Crystal & Space group & Case & Theory & Remark & Result \\
\hline
CaPbTe$_2$ & P4/mmm & - & MACE-MPA-0 (machine-learned potential) & - & E$_{form}$ -1.0 eV per atom \\
AgCu$_2$Sn$_5$ & Cm & - & DFT-HSE06 & - & E$_{form}$ 0.1 eV per atom \\
PbSnTe2 & P-1 & P-1 order & WC & doubtful: it includes the strain energy of another functional's geometry & E − E(C2/m ordering) 0.875 meV atom⁻¹ \\
Al$_6$N$_3$As$_2$Sb & Cm & - & DFT-PBEsol & - & E$_{form}$ -0.6 eV per atom \\
Hf$_4$CdGaN$_2$ & P$\bar{6}$m2 & - & mBEEF & - & E$_{form}$ -1.1 eV per atom \\
In$_2$Cu$_2$Hf$_2$Se$_5$S & Pm & -1.5% [100] uniaxial strain & DFT-PBEsol & - & average volume per atom 23 A^3/atom \\
TaAl$_8$ & I4/mmm & - & DFT-HSE06 & - & E$_{form}$ 0.0 eV per atom \\
Zr$_2$TiBi & Cmcm & -0.75% [001] uniaxial strain & PET-OMat-S (machine-learned potential) & doubtful: it relaxed to a cell whose proportions differ from the given one's by over 8% & strain energy E$_s$ 0.145 meV atom⁻¹; uniaxial stress (tension positive) -0.258 GPa \\